- bare Pt(111) surface, surface Pt atom (bonded to 9 Pt, and to Cl of the adsorbate; level with the adsorbate-free surface's top heavy atom; one of 3 alike) beside reacted HCl (split into Cl (on Pt) and H (on Pt)), surface coverage 0.94 nm⁻²: RPBE ΔSCF on r2SCAN+rVV10 geometries (remark: other products may be lower) core-level Pt 4f7/2 binding energy (from the Fermi level, calibrated to one measured line) 70.95 eV, core-level Pt 4f7/2 binding-energy shift (relative to the substrate's own line) -0.12 eV